First-principles data

crystal & space group & method & remark & enthalpy of mixing ΔH$_{mix}$ from the P4/mmm end members CoRu$_{2}$Cu and CoAl$_{2}$Cu [meV atom⁻¹] \\
\hline
Co$_{2}$Al$_{3}$RuCu$_{2}$ & I4mm & r²SCAN & doubtful: the cell and its end members may not have kept one structure & -5.096 \\